DFT results

[TASK] interstitial-type O defect near the boundary of a SiO2 layer on Si3N4, on the a-SiO2 side, 1.9 Å from interface 1, bonds to Si: 2 at charge +2, 2 at charge -2 (remark: one site in one model; shallow levels aren't counted; includes a wider rearrangement of the stack; the defect moves or rebonds away from this site): thermodynamically stable charge state with E_F at the valence band maximum of amorphous Si3N4 = 1 e, equilibrium charge state at E_F = E_C in a-Si3N4 = -2 e